DFT (r2SCAN) run on MgZn4Se3Te2 (space group Cm), -1% biaxial strain in the (001) plane finished: lowest optical phonon at the zone centre (negative if imaginary) = 48.99 cm⁻¹, mean electronic relative permittivity = 6.464, long-wavelength refractive index (mean over directions) = 2.542
MACE-MPA-0 (machine-learned potential) run on CsFeF6 (space group R-3m) (remark: doubtful: it relaxed to a cell whose proportions differ from the given one's by over 8%) finished: lowest optical phonon at the zone centre (negative if imaginary) = -44.85 cm⁻¹